We ran r2SCANh on Mg2Hg2Se3Te [R3m] (+2% biaxial strain in the (11-20) plane, other dimensions held) and found that its calculated smallest valence-to-conduction band gap at the same k-point is 0.758 eV, its E_strain is 7.559 meV per atom and its mean in-plane normal stress in the tension-positive convention is 1.984 GPa.

We ran HSE06 on Mg2STe [R-3m] and found that its calculated smallest valence-to-conduction band gap at the same k-point is 1.905 eV.

We ran HSE06 on Cs2As2TeSSe4 [P1] (remark: doubtful: it relaxed to a cell whose proportions differ from the given one's by over 8%) and found that its calculated smallest valence-to-conduction band gap at the same k-point is 1.311 eV and its directional harmonic mean hole mass ⟨1/mh*⟩⁻¹ is 0.904 m_e.

When SnMgSe2 [P63mc] (uniaxial strain ∥ [1-100]: +1.6%) is calculated with DD-PBE0, the calculated smallest valence-to-conduction band gap at the same k-point is 2.127 eV.

When LiTaSe2 [P-6m2] is calculated with SCAN, the calculated smallest valence-to-conduction band gap at the same k-point is 1.581 eV.

Experimentally, LuVO4 (I41/amd) at ambient pressure has a band gap of 3.8 eV (single crystal). We ran HSE12s on scheelite lutetium vanadate (external pressure of 20 GPa) and found that its calculated smallest valence-to-conduction band gap at the same k-point is 4.827 eV.

We ran HSE06 on Ca4AsSbO [I4mm] (+1.6% biaxial strain in (100), no Poisson relaxation) and found that its calculated smallest valence-to-conduction band gap at the same k-point is 2.008 eV, its E_strain is 4.754 meV per atom and its mean in-plane normal stress in the tension-positive convention is 1.876 GPa.

Experimentally, BaZrO3 (Pm-3m) has a smallest direct gap of 5.3 eV (cubic perovskite, Γ-Γ). When cubic perovskite barium zirconium oxide is calculated with B3PW91, the calculated smallest valence-to-conduction band gap at the same k-point is 5.210 eV.